First-principles data

thermal ALD of iridium films on Ir(111) from IrCl3, with (CH3)3CNH2 as the second reactant, doses: 10 Pa for 2 s then 100 Pa for 10 s, with 5 s purges by a mean-field microkinetic model on RPBE//rev-vdW-DF2 (worse than guessing on published processes) (remark: this model missed its lab check; no growth of Ir; that may be false, as this functional puts deposition too far uphill) => net GPC (Ir, 100 °C) 0.00 atoms/nm²